Computed values

monoclinic hafnium dioxide, tin–vacancy defect pair (Sn_Hf–V_O), 3-fold Hf-coordinated O site, mean distance 2.08 Å, total magnetic moment 0 μB for q = +2 and 1 μB for q = +1, metastable configuration for q = +1 by r2SCAN (remark: one charge is never the lowest (negative U); such energies were too low in their lab check) → vertical emission energy for radiative electron capture at charge state +2 0.59 eV, vertical excitation energy from the defect level to the CBM, initial charge state +1 3.52 eV
baddeleyite (zirconium oxide), indium substitutional on zirconium (In_Zr), N↑ − N↓ equivalent to 1 μB at q = 0 and 0 μB at q = -1 by HISS (remark: the same atoms are lower as another defect; such values missed their lab check) → vertical emission energy for radiative electron capture at charge state 0 3.46 eV
4H-SiC in P63mc, interstitial Co, net spin 1 μB at charge 0 and 0 μB at charge -1 by HISS (remark: one charge is never the lowest (negative U); such values missed their lab check) → vertical emission energy for radiative electron capture at charge state 0 0.75 eV, vertical excitation energy from the defect level to the CBM, initial charge state -1 1.50 eV, vertical emission energy for radiative capture of a hole by the defect in charge state -1 2.18 eV, Franck-Condon photoionization energy for hole release from charge 0 2.93 eV
wurtzite gallium mononitride in No. 186, germanium substitutional on nitrogen (Ge_N), N↑ − N↓ equivalent to 1 μB at q = 0 and 0 μB at q = -1 by HISS (remark: such values missed their lab check) → vertical emission energy for radiative electron capture at charge state 0 1.25 eV, vertical excitation energy from the defect level to the CBM, initial charge state -1 2.46 eV, vertical emission energy for radiative capture of a hole by the defect in charge state -1 1.60 eV, Franck-Condon photoionization energy for hole release from charge 0 2.81 eV
diamond cubic Si in Fd-3m, interstitial Y, net spin 1 μB at charge +2 and 2 μB at charge +1 by DD-r²SCAN (remark: the spin is unsure; such values missed their lab check) → vertical emission energy for radiative electron capture at charge state +2 0.53 eV, vertical excitation energy from the defect level to the CBM, initial charge state +1 0.66 eV, vertical emission energy for radiative capture of a hole by the defect in charge state +1 0.49 eV, Franck-Condon photoionization energy for hole release from charge +2 0.62 eV
α-quartz silicon(IV) oxide, vacancy on the oxygen sublattice (V_O), overall spin moment 1 μB when the defect charge is +1, 0 μB when it is 0, metastable arrangement when it is 0 by DD-r²SCAN (remark: one charge is never the lowest (negative U); such values missed their lab check) → vertical emission energy for radiative electron capture at charge state +1 2.08 eV, vertical excitation energy from the defect level to the CBM, initial charge state 0 5.28 eV, vertical emission energy for radiative capture of a hole by the defect in charge state 0 5.30 eV, Franck-Condon photoionization energy for hole release from charge +1 8.50 eV
beta-trisilicon tetranitride in No. 176, sulfur substitutional on nitrogen (S_N), 3-fold Si-coordinated N site, mean distance 1.74 Å, total magnetic moment 1 μB for q = -2 and 0 μB for q = -3, metastable configuration for q = -2 by DD-r²SCAN (remark: it has rearranged away from the named sites; one charge is never the lowest (negative U); a lower electronic state was found; such values missed their lab check) → vertical emission energy for radiative electron capture at charge state -2 0.66 eV, vertical excitation energy from the defect level to the CBM, initial charge state -3 3.39 eV, vertical emission energy for radiative capture of a hole by the defect in charge state -3 3.56 eV, Franck-Condon photoionization energy for hole release from charge -2 6.29 eV
zinc-blende Si₀.₅Ge₀.₅ in No. 216, rhenium substitutional on silicon (Re_Si), ordered alloy, total magnetic moment 1 μB for q = 0 and 0 μB for q = -1 by r2SCAN (remark: such energies were too low in their lab check) → vertical emission energy for radiative electron capture at charge state 0 0.49 eV, vertical excitation energy from the defect level to the CBM, initial charge state -1 0.58 eV, vertical emission energy for radiative capture of a hole by the defect in charge state -1 0.20 eV, Franck-Condon photoionization energy for hole release from charge 0 0.28 eV